DFT results

We ran PET-OMAD-S (machine-learned potential) on a Zr3C2(0001) slab (space group No. 167) (5.4 Å thick film) and found that its surface energy is 1.99 J/m2.

We ran DFT-PBEsol on a Sr2TiSnO6(100) slab (space group No. 87) (5.6 Å thick film) and found that its mean distance to the nearest neighbour is 2.003 Å, its distance between the film's outermost nuclei is 4.759 Å and its shortest distance between two atoms is 1.750 Å.

When a neutral Li interstitial in YAl2N3 (space group Cmc21) (36-atom cell) is calculated with DFT-PBEsol, the largest shift of a host atom is 0.201 Å.

We ran DFT (LDA) on a two-dimensional structure of Ta2ZnS4 (space group No. 164) (1 ML) (remark: doubtful: the gap is so narrow that the bands may be crossed or inverted) and found that its calculated band gap is 0.13 eV.